Calculated properties

According to ωB97M(2)//PBE0-D3(BJ), the gas-phase reaction AlMe2(OiPr) → AlMe(OiPr) + Me (remark: not checked against measurements) has a bond dissociation enthalpy (BDE) at 298 K of 350.9 kJ mol⁻¹. At the ωB97M-V//PBE0-D3(BJ) level, the gas-phase reaction SeMe(tBu) → SeMe + tBu shows a bond dissociation enthalpy (BDE) at 298 K of 239.4 kJ mol⁻¹, a free energy change ΔG for the reaction at 298 K, 1 bar of 184 kJ mol⁻¹, a free energy change ΔG for the reaction at 500 K, 1 bar of 147 kJ mol⁻¹ and a free energy change ΔG for the reaction at 700 K, 1 bar of 109 kJ mol⁻¹.